First-principles data

compound  theory  remark  adsorption energy relative to the free atom (negative = bound) [eV]
adsorbed F monomer on clean W2N(001) in the tetragonal β-Mo2N-type phase  RPBE  not checked against measurements; the surface is metastable, as it has a lower form  -5.223
single Co adatom on In-substituted Ru(0001) (In in 1/4 of the top layer)  RPBE  the same calculation in r2SCAN+rVV10 missed its lab check on metal adatoms; the added element's arrangement is assumed  -3.444
single Cu adatom on Bi-substituted Co(0001) (Bi in 1/4 of the top layer)  r2SCAN+rVV10  this method missed its lab check on metal adatoms; the adatom is metastable, as it's lower once it enters or rearranges the surface; the added element's arrangement is assumed  -3.020
a single W adatom on Cu(100) under 1.5% of biaxial compression  r2SCAN+rVV10  this method missed its lab check on metal adatoms; functionals disagree on its spin  -3.524
a single C adatom on bare TiN(100)  rev-vdW-DF2  not checked against measurements  -5.607
Ru/Ru(1 ML)/Rh(111) with the overlayer pseudomorphic, single adatom  DFT (PBEsol)  the same calculation in r2SCAN+rVV10 missed its lab check on metal adatoms; functionals disagree on its spin; the added element's arrangement is assumed  -6.521
single Pd adatom on the Ag(111) surface  RPBE  the same calculation in r2SCAN+rVV10 missed its lab check on metal adatoms  -2.070
single Cl adatom on the Ti(0001) surface  DFT (PBEsol)  not checked against measurements; the program warned about an electronic state  -5.315